Crystal, Space group, System, Functional, Result
Pd3In, Pm-3m, +2.4% biaxial strain in the (110) plane, HSE, density of states within about 0.2 eV of the Fermi level 0.416 states/eV per atom; mean Fermi velocity 6.432 10⁵ m/s
C6H4FNO2, P-1, at 1.5 GPa, rVV10, volume 9 Å³/atom